Simulation summary

Formula & Space group & Functional & PDOS(E$_F$) of silver 4d orbitals per eV per atom of Ag & PDOS(E$_F$) of zinc 3d orbitals per eV per atom of Zn & PDOS(E$_F$) of indium 5s orbitals per eV per atom of In & PDOS(E$_F$) of indium 5p orbitals per eV per atom of In \\
\hline
trigonal intermetallic MgAg$_2$ZnIn & P3m1 & r²SCAN & 0.034 & 0.005 & 0.049 & 0.52 \\